Calculated properties

At the LAK level, trigonal HfWSi2C4 (P3m1, trigonal) (ordered, space group P3m1, 30% unlike pairs) (remark: doubtful: it includes the strain energy of another functional's geometry) shows an energy relative to the P3m1 ordering with 20% unlike pairs of 21.34 meV/atom.

At the HSE06 level, trigonal WTiSi2C4 (P3m1, trigonal) (ordered, space group P3m1, 40% unlike pairs) (remark: doubtful: it includes the strain energy of another functional's geometry) shows an energy relative to the P3m1 ordering with 20% unlike pairs of 74.96 meV/atom.

According to HSE06, trigonal CdMg2ZnS4 (P3m1, trigonal) (ordered, space group P3m1, 10% unlike pairs) has an energy relative to the P3m1 ordering with 20% unlike pairs of 0.747 meV/atom.